DFT results

In-Zn-O in the amorphous phase (In:Zn at. ratio 1:5), Zn atom (bonded to 4 O; 3.92 Å from the defect) at interstitial H (charge -1; as H on metal; nearest metals Zn at 1.7 Å, Zn at 1.8 Å, Zn at 2.2 Å, Zn at 2.7 Å and Zn at 2.7 Å)
functional: LAK on r2SCAN geometries
remark: such values missed their lab check; a learned potential made the glass; usually not the lowest form at this charge
nuclear quadrupole coupling constant C_Q of ⁶⁷Zn: 35.2 MHz

amorphous oxide with a metal composition of In:Ga:Zn = 1:1:2, Zn atom (bonded to 4 O; 3.49 Å from the defect) at an O vacancy holding two H (charge +2; as one H on metal and a hydroxyl; the missing O was bonded to 2 In and 2 Zn; nearest metals Zn at 1.9 Å, In at 2.2 Å, In at 2.5 Å, Zn at 2.6 Å and Ga at 3.3 Å)
functional: DFT (r2SCAN)
remark: such values missed their lab check; a learned potential made the glass
nuclear quadrupole coupling constant C_Q of ⁶⁷Zn: -19.6 MHz
asymmetry η_Q of the quadrupole coupling tensor: 0.45

amorphous oxide with a metal composition of In:Ga:Zn = 1:1:4, Zn atom (bonded to 4 O at 1.91 to 2.08 Å), quenched sample no. 5, free of defects
functional: HSE06 on r2SCAN geometries
remark: such values missed their lab check; a learned potential made the glass
nuclear quadrupole coupling constant C_Q of ⁶⁷Zn: 24.3 MHz

amorphous oxide with a metal composition of In:Ga:Zn = 5:1:6, Zn atom (bonded to 4 O; 2.47 Å from the defect) at interstitial H (charge +1; as a hydroxyl; nearest metals Zn at 2.5 Å, Zn at 2.5 Å, Zn at 2.5 Å, Zn at 2.6 Å and Zn at 2.8 Å)
functional: DFT (r2SCAN)
remark: such values missed their lab check; a learned potential made the glass; includes a lasting rearrangement of the glass
nuclear quadrupole coupling constant C_Q of ⁶⁷Zn: 18.1 MHz
asymmetry η_Q of the quadrupole coupling tensor: 0.54

Ga-Zn-O in the amorphous phase (Ga:Zn at. ratio 2:1), Zn atom (bonded to 4 O; 3.26 Å from the defect) at an O vacancy holding one H (charge +1; as H on metal; the missing O was bonded to 2 Ga and 1 Zn; nearest metals Ga at 1.7 Å, Zn at 1.8 Å, Ga at 3.0 Å, Zn at 3.3 Å and Ga at 3.5 Å)
functional: DFT (r2SCAN)
remark: such values missed their lab check; a learned potential made the glass
nuclear quadrupole coupling constant C_Q of ⁶⁷Zn: 24.0 MHz
asymmetry η_Q of the quadrupole coupling tensor: 0.18

Ga-Zn-O in the amorphous phase (Ga:Zn at. ratio 5:1), Zn atom (bonded to 4 O; 3.67 Å from the defect) at interstitial H (charge -1; as a hydroxyl; nearest metals Ga at 2.4 Å, Ga at 2.6 Å, Zn at 2.7 Å, Ga at 3.0 Å and Ga at 3.2 Å)
functional: HSE06 on r2SCAN geometries
remark: such values missed their lab check; a learned potential made the glass; metals trap two of the electrons; includes a lasting rearrangement of the glass
nuclear quadrupole coupling constant C_Q of ⁶⁷Zn: 12.4 MHz

Ga-Zn-O in the amorphous phase (Ga:Zn at. ratio 1:5), Zn atom (bonded to 4 O; 3.51 Å from the defect) at an O vacancy (charge +2; the missing O was bonded to 1 Ga and 2 Zn; nearest metals Zn at 1.8 Å, Zn at 1.8 Å, Ga at 2.9 Å, Zn at 3.1 Å and Zn at 3.5 Å)
functional: DFT (r2SCAN)
remark: such values missed their lab check; a learned potential made the glass
nuclear quadrupole coupling constant C_Q of ⁶⁷Zn: -20.0 MHz
asymmetry η_Q of the quadrupole coupling tensor: 0.51

amorphous oxide with a metal composition of In:Ga:Zn = 1:3:6, Zn atom (bonded to 4 O at 1.94 to 2.04 Å) (the higher in coupling of 2 such), quenched sample no. 6, free of defects
functional: DFT (r2SCAN)
remark: such values missed their lab check; a learned potential made the glass
nuclear quadrupole coupling constant C_Q of ⁶⁷Zn: 17.7 MHz
asymmetry η_Q of the quadrupole coupling tensor: 0.59